Crystal; Case; Theory; Remark; Cl self-force constant along the softest principal axis [eV/Å²]; Intermediate principal value of the onsite force-constant tensor Φii of the chlorine atom [eV/Å²]; Maximum principal value of the onsite force-constant tensor Φii of the chlorine atom [eV/Å²]
cubic diamond (carbon); substitutional Cl, charge state -1, 2 unpaired electrons; HSE; from a small supercell, whose images affect the defect strongly; 21.2; 27.4; 28.9